Crystal & Space group & System & Method & Result \\
\hline
CsB3S5 & P1 & -1.5% uniaxial strain along [100] & DFT (PBEsol) & mean atomic volume 22.9 Å^3/atom \\
IrCo$_{2}$PdSi$_{4}$ & Pmmm & - & MVS & electronic DOS in a window of about ±0.2 eV centered on the Fermi energy 0.513 states/eV per atom \\